- freestanding ZrO2 membrane with (100) faces and 6 cation layers, derived from the polar oIII polymorph (Pca2_1), polar axis [001], bare (1×2) slab, 2 Nd on Zr sites and 1 oxygen vacancy per 51 Å², dopants in the topmost cation layer: r2SCAN on r2SCAN+rVV10 geometries (remark: not checked against measurements; the doped film is only metastable) E_sol, Nd from hexagonal Nd2O3, monoclinic ZrO2 given off -0.108 eV per Nd, vacuum-level offset of the doped film minus that of the undoped film (dopant-side face relative to the opposite face) -1.58 eV